CaMnGeO4 (space group No. 62); r2SCAN+U; volumetric mass density: 4.08 g cm⁻³; decomposition energy (negative if stable): -16 meV per atom